When an ordered monolayer of the phosphonic acid C6H7O3P (R-PO(OH)2 → RPO3* + H2, R = phenyl) on bare (0001)-oriented cobalt surface (4.76 molecules per nm², 2 per cell) is calculated with optB88-vdW on rev-vdW-DF2 geometries (remark: not checked against measurements; uncertain by about 0.2 μB), the change in spin moment of the ferromagnetic slab upon adsorption is 0.5 μB per molecule.